Computed values

At the HSE06 on r²SCAN geometries level, an In atom (neighbours O at 2.09, 2.10, 2.11, 2.18 and 2.24 Å; nearest metal Ga at 3.19 Å; 4.28 Å from the defect) at an O vacancy (charge +1; the missing O was bonded to 1 In and 3 Ga; nearest metals Ga at 1.9 Å, Ga at 2.2 Å, Ga at 2.3 Å, In at 2.5 Å and Ga at 3.4 Å) in amorphous indium-gallium oxide (1:5 In:Ga) (remark: not checked against measurements; a learned potential made the glass; this method's Ga and In couplings were 30 to 70% too small in two measured radicals; the isotropic part lacks core polarization; this form is never the stable one in HSE06) shows an isotropic ¹¹⁵In hyperfine coupling of 105 MHz, a principal ¹¹⁵In hyperfine value (smallest in size) of 103 MHz, a principal ¹¹⁵In hyperfine value (middle in size) of 103 MHz and a principal ¹¹⁵In hyperfine value (largest in size) of 109 MHz. At the LAK on r²SCAN geometries level, heavily Be-doped GaN (P6₃mc) at a doping level of 9.2×10²⁰ cm⁻³ (2.08% of Ga replaced) (periodic dopants in charge state q = 0, undoped lattice parameters from r2SCAN, w/o SOC) (remark: not checked against measurements) shows a Fermi level below the valence band edge of 0.127 eV and a Fermi level below the conduction band edge of 2.829 eV. At the DD-r²SCAN level, interstitial H in hexagonal La₂O₃ [No. 164] (net magnetization 1 μB (q = 0), 0 μB (q = -1), metastable geometry for q = 0) (remark: one charge is never the lowest (negative U); such values missed their lab check) shows an emission width at 0 K (electron capture at charge 0) of 0.52 eV. According to r²SCAN ΔSCF, a vacant Ga site neighboring a substitutional Si impurity at the Ga site in β-Ga₂O₃ [No. 12] (charge -2, on the Ga site with 4 O at 1.84 to 1.87 Å, atom: O with 3 Ga at 1.89 to 1.94 Å, 2.0 Å from the defect) (remark: such values missed their lab check) has a core-level O 1s binding-energy shift (relative to the same site in the perfect crystal) of -1.95 eV, a core-level O 1s binding-energy shift (relative to the mean over O's sites in the perfect crystal) of -1.85 eV, an initial-state part of the O 1s shift (relative to the same site in the perfect crystal) of -2.04 eV and a final-state (screening) part of the O 1s shift (relative to the same site in the perfect crystal) of 0.09 eV. According to ωB97X-D3(BJ), the reaction of ScCl₃ with HI to form ScCl₂I and HCl in the gas phase has a Sc-I distance (new bond in the first product) of 2.61 Å, a Sc-I Mayer bond order (new bond in the first product) of 1.16, a Hirshfeld charge on the Sc in the first product of 0.62 e, a H-Cl distance (new bond in the second product) of 1.28 Å and a H-Cl Mayer bond order (new bond in the second product) of 0.99. According to DFT-LDA, Ruddlesden-Popper-type Sr₃Sn₂O₇ (stress-free, space group Cmc21, the ideal Ruddlesden-Popper cell's axes a ≤ b, single domain at 0 K and fixed strain) (remark: not checked against measurements) has a static permittivity along a of 16.7, a static permittivity along b of 16.7 and a static permittivity along c of 12.6. At the binary-encounter-Bethe (BEB) theory on Hartree-Fock orbitals with an ωB97M-V threshold level, gaseous SbCl (name: antimony monochloride) (remark: not checked against measurements) shows a total electron-impact ionization cross section at 70 eV of 8.09 Å², a total electron-impact ionization cross section at 100 eV of 7.42 Å², a total electron-impact ionization cross section at 200 eV of 5.41 Å², a total electron-impact ionization cross section at 500 eV of 2.97 Å² and a total electron-impact ionization cross section at 1000 eV of 1.75 Å². At the HSE06 hybrid DFT level, nitrogen substituting for oxygen in amorphous gallium zinc oxide with Ga:Zn = 1:1 (O site, pre-defect bonds 1.80/1.83 Å to Ga and 1.95 Å to Zn, EF = EC, vs. ½N₂ and ½O₂) (remark: a learned potential made the glass; not checked against measurements, and a related check on crystals missed; one site in one model) shows a formation energy (charge +1) of 5.98 eV and a formation energy (charge -1) of 3.81 eV. According to r2SCAN meta-GGA, a Zn atom (bonded to 4 O; 3.29 Å from the defect) at interstitial H (charge +1; as a hydroxyl; nearest metals Ga at 2.5 Å, Zn at 2.5 Å, Zn at 2.6 Å, Zn at 2.7 Å and In at 2.8 Å) in In-Ga-Zn oxide (amorphous, 1:1:4 metal atomic ratio) (remark: such values missed their lab check; a learned potential made the glass) has a quadrupole coupling C_Q of ⁶⁷Zn of 19.3 MHz and a field-gradient asymmetry η of 0.68. At the PBEsol + Boltzmann transport with a constant relaxation time level, Li₂AgSn intermetallic [No. 225] (at the r2SCAN equilibrium geometry) (remark: the same calculation in r2SCAN missed its lab check on Hall coefficients for a constant mean free path; the lattice has imaginary phonons at 295 K in one or more functionals) shows an ordinary weak-field Hall coefficient at 295 K (negative if electron-like) of 0.207 ×10⁻¹⁰ m³/C. At the RPBE level, Ca [Im-3m] (remark: not checked against measurements; the lattice has imaginary phonons at 295 K in one or more functionals) shows a product ρλ of resistivity and mean free path (constant mean free path) of 12.0 ×10⁻¹⁶ Ω m². According to ωB97M-V//ωB97X-D3(BJ), the gas-phase ion-pair formation e⁻ + Hf(NMe2)(OEt) → Hf(OEt)⁺ + NMe2⁻ + e⁻ (remark: not checked against measurements) has a thermochemical threshold energy at 0 K of 9.37 eV. At the CCSD(T)//ωB97X-D3(BJ) level, gaseous LuI3 (name: lutetium triiodide) (remark: not checked against measurements; probably a little low, as the bonds to iodine come out too short) shows a vertical electron affinity of 1.49 eV and an anion vertical detachment energy of 1.75 eV. At the r2SCAN meta-GGA level, an In atom (bonded to 6 O; 3.68 Å from the defect) at interstitial H (charge +1; as a hydroxyl; nearest metals Zn at 2.5 Å, In at 2.5 Å, In at 2.6 Å, Ga at 2.7 Å and In at 3.1 Å) in amorphous In-Ga-Zn oxide (In:Ga:Zn = 2:1:1) (remark: such values missed their lab check, which had only other elements; a learned potential made the glass) shows a quadrupole coupling C_Q of ¹¹⁵In of 296 MHz and a field-gradient asymmetry η of 0.76. According to rev-vdW-DF2, BC adsorbed on Si-terminated IrSi(011) (axes b < a < c) (remark: the surface itself rearranges) has a shortest bond from adsorbate B to surface Ir of 2.00 Å, a shortest bond from adsorbate B to surface Si of 2.41 Å, a shortest bond from adsorbate C to surface Si of 1.81 Å, a shortest bond from adsorbate C to surface Ir of 2.12 Å and a B-C bond length within the adsorbate of 1.47 Å. According to HSE06 hybrid DFT, H on Ge's site in zinc-blende GeSi [F-43m] has a zero phonon line (electron capture at charge 0) of 0.70 eV, a relaxation energy (electron capture at charge 0) of 0.34 eV, a mean phonon energy (electron capture at charge 0) of 27 meV, a lower bound on the Huang Rhys factor (electron capture at charge 0) of 12.7, a classical barrier to nonradiative capture (electron capture at charge 0) of 0.09 eV and an emission peak if radiative (electron capture at charge 0) of 0.36 eV.